compound, space group, case, functional, remark, result
Li₂BON, "Pmmn, No. 59", (111) surface, r2SCAN, -, surface energy 0.44 J m⁻²
AgZnGaSe₃, "Cm, No. 8", -, the Wannier-Mott model (on r²SCAN's masses and permittivity), by the Wannier-Mott model, calculated electron–hole binding energy counted in the optical gap E_opt 0.02 eV
Tl2Cu2SiTe4, Fmm2, no spin, r²SCAN+rVV10, -, average volume per atom 26.9 Å³ per atom
Ta₁₁Au₂C₉, "R3m, No. 160", -, r2SCAN, -, bulk modulus B0 279 GPa
Zr₃Co₂Pd₂In₂Sb, "I-4m2, No. 119", -, BEEF-vdW, -, average volume per atom 19.7 Å³ per atom
Ba₂ScCrN₄, "P-1, No. 2", -, r2SCAN, -, average volume per atom 16.9 Å³ per atom
YInW₂N₆, "P2₁/c, No. 14", -, r2SCAN, -, calculated direct gap Eg^dir 2.19 eV
MnCo₂Ga₅, "R-3m, No. 166", (0001) surface, r2SCAN, -, surface energy 1.47 J m⁻²